Simulation summary

Calculations on Cl replacing Cu at the coincident-site interface formed by Al-terminated θ-CuAl2(001) and Ta-terminated WC-type TaN(0001) (solute at an Cu site, 3.1 Å from the interface plane, 1.08 nm² of interface per solute atom, matching 3:15 surface unit cells, rotated 15°, TaN at 0.1% and -3.7% strain) with r²SCAN (remark: not checked against measurements; an idealized interface, with no sites tried inside the TaN; the solute relaxes over 1 Å off that site) yield a segregation energy from its most stable form, off the lattice sites beside an empty Cu site, in bulk CuAl2 (negative if bound) of -0.59 eV.